DFT results

Calculations on gallium at the silicon position in A15 V<sub>3</sub>Si (1/8 substitution) with r2SCAN yield a lattice constant a of 4.688 angstrom, an average distance from the impurity site to the 12 nearest atoms of 2.667 angstrom and a lattice volume change on a per-atom basis of 0.640 %.
Calculations on the (110) face of PbCa (space group P4/mmm) (t<sub>film</sub> = 15.1 Å) with PBEsol yield an electronic density of states near the Fermi level (within about 0.2 eV) of 0.537 states/eV per atom.
Calculations on the (11-20) face of TlO<sub>3</sub>Cl (space group R3m) (t<sub>film</sub> = 11.9 Å) with GAM yield a calculated energy band gap of 4.36 eV.
Calculations on the neutral phosphorus vacancy (next to 1 Al, 2 Ga and 1 In) in AlGaInP<sub>3</sub> (space group P2<sub>1</sub>) (vs. pure elements, 24 atoms/cell) with r2SCAN+D4 yield a defect formation energy of 3.51 eV.
With HSE06, we obtain for the (100) face of orthorhombic RuB<sub>2</sub> (t<sub>film</sub> = 10.0 Å) an electronic density of states near the Fermi level (within about 0.2 eV) of 0.184 states/eV per atom.
Calculations on magnesium at the manganese position in MnAgSe<sub>2</sub> (space group R3m) (1/7 substitution) with HSE12s (remark: not the ground state) yield a net spin magnetic moment per cell of 23 μB and a maximum atom-resolved spin moment of 4.293 μB.
With PBEsol, we obtain for the (100) face of Sn<sub>2</sub>GaMgBa (space group I-4m2) (t<sub>film</sub> = 9.4 Å) an electronic density of states near the Fermi level (within about 0.2 eV) of 0.465 states/eV per atom.
With MS0, we obtain for Al<sub>6</sub>Rh<sub>6</sub>Si<sub>2</sub>Ge (space group R-3) (remark: doubtful: it includes the strain energy of another functional's geometry) a formation energy per atom of -0.80 eV per atom.
With HSE06, we obtain for the (11-20) face of GaInF<sub>6</sub> (space group R-3) (t<sub>film</sub> = 7.8 Å) a calculated energy band gap of 5.70 eV.
With PET-OMat-S (machine-learned potential), we obtain for the neutral nickel vacancy in Ni<sub>4</sub>Hf<sub>3</sub>Si<sub>4</sub> (space group Immm) (vs. pure elements, 33 atoms/cell) a defect formation energy of 1.82 eV.
With PBEsol, we obtain for the (110) face of Cu<sub>3</sub>SrGe<sub>2</sub> (space group C2/m) (t<sub>film</sub> = 3.9 Å) a surface formation energy of 1.16 J m⁻².
Calculations on the (11-20) face of Al<sub>2</sub>GaBP<sub>4</sub> (space group P3m1) (t<sub>film</sub> = 5.5 Å) with PBEsol yield an E<sub>vac</sub> − E<sub>VBM</sub> of 5.10 eV.
Calculations on a neutral Cu vacancy in CaNiCuSi2 (space group I-4m2) (25-atom cell, from the pure elements) with r2SCAN+rVV10 yield a defect formation energy of 1.18 eV.
With HSE06, we obtain for the (110) face of GaCuNiRh (space group F-43m) (t<sub>film</sub> = 10.2 Å) (remark: doubtful: it includes the strain energy of another functional's geometry) a surface formation energy of 1.81 J m⁻².
With r2SCAN, we obtain for a neutral Al vacancy (site 2 of 3) in CoPtNi3Al3 (space group Pm) (24-atom cell) a mean radial shift ⟨Δr⟩ of the defect's first neighbours (negative if inward) of -0.037 angstrom and a largest atomic shift in the host crystal of 0.056 angstrom.
Calculations on HfTi3C2N2 (space group R-3m) with HSE06 yield an electronic density of states near the Fermi level (within about 0.4 eV) of 0.254 states/eV per atom.
With HSE06, we obtain for the (110) face of LaMg<sub>4</sub>Ba<sub>3</sub> (space group P4/mmm) (t<sub>film</sub> = 5.9 Å) (remark: doubtful: it includes the strain energy of another functional's geometry) a surface formation energy of 0.48 J m⁻².
With PBEsol, we obtain for the (100) face of Ag<sub>8</sub>As (space group I4/mmm) (t<sub>film</sub> = 8.7 Å) an electronic density of states near the Fermi level (within about 0.2 eV) of 0.341 states/eV per atom.
With r2SCAN, we obtain for a neutral interstitial oxygen atom in AlCoTa<sub>4</sub> (space group P4/mcc) (vs. pure elements, 24 atoms/cell) a defect formation energy of -2.60 eV.
With TPSS, we obtain for a two-dimensional (2D) nanosheet of LaFI<sub>2</sub> (space group P6<sub>3</sub>/mmc) (1-layer-thick film) a calculated E<sub>g</sub>^dir of 2.808 eV.
Calculations on the neutral germanium vacancy in NiBa<sub>2</sub>Ge (space group R3m) (28-site supercell) with r2SCAN yield an electronic density of states near the Fermi level (within about 0.4 eV) of 0.858 states/eV per atom.
In the lab, undoped Ta2O5 (phase not stated) shows a band gap of 4.0 eV. Calculations on In substituting for Ta in Ta2O5 (space group Pmmn) (12.5% In) with HSE06 (remark: doubtful: the moment doesn't fit the electron count, so bands are partly filled on this k-mesh) yield a calculated largest spacing between adjacent energy levels near the Fermi level of 3.038 eV, a calculated energy gap between occupied and unoccupied states of 0.000 eV, a net spin magnetic moment per cell of 0.500 μB and a maximum atom-resolved spin moment of 0.130 μB.
Calculations on Cd<sub>2</sub>BaCs<sub>2</sub>S<sub>4</sub> (space group C2/m) with PET-OMAD-S (machine-learned potential) yield a G<sub>VRH</sub> of 12.14 GPa, a Hill-averaged Young's modulus of 30.57 GPa, a VRH Poisson's ratio of 0.259, a v<sub>L</sub> (polycrystal) of 2.881 km s⁻¹, a shear sound speed (polycrystalline) of 1.643 km s⁻¹ and a Debye temperature from elastic wave velocities of 173.0 K.
With PBEsol, we obtain for the (11-20) face of Pt<sub>3</sub>Ba (space group R-3m) (t<sub>film</sub> = 6.8 Å) a surface formation energy of 1.43 J m⁻².